Compound, Functional, Eckart transmission coefficient for the highest-energy transition state at 100 °C, Eckart transmission coefficient for the highest-energy transition state at 200 °C, Eckart transmission coefficient for the highest-energy transition state at 300 °C, Eckart transmission coefficient for the highest-energy transition state at 400 °C
gas-phase protolysis Ru(CH3)Cp(CO)2 + HI → RuCpI(CO)2 + CH4, ωB97M-V//ωB97X-D3(BJ), 3.1, 1.9, 1.5, 1.4